Simulation summary

* Al2NP in R-3m, Ge substituting for P, 1 in 7: PBE density of states N(E) averaged over approximately E_F ± 0.4 eV 0.207 states/eV per atom
* cobalt(II) selenide (CoSe) in P-3m1, Sb_Co, 1 in 18: PBEsol density of states N(E) averaged over approximately E_F ± 0.4 eV 0.917 states/eV per atom, spin polarization near the Fermi level -2.58 %, highest spin magnetic moment among all atomic sites 0.803 μB
* C15 CaPt₂ in Fd-3m: optB88-vdW density of states N(E) averaged over approximately E_F ± 0.4 eV 0.587 states/eV per atom
* tetragonal WSi2 in I4/mmm, V substituting for W, 20% V: LDA (VWN) density of states N(E) averaged over approximately E_F ± 0.4 eV 0.231 states/eV per atom